Calculated properties

At the r2SCAN meta-GGA level, D019 SnNi₃ shows a density of states within about 0.4 eV of the Fermi level of 0.786 states/eV per atom.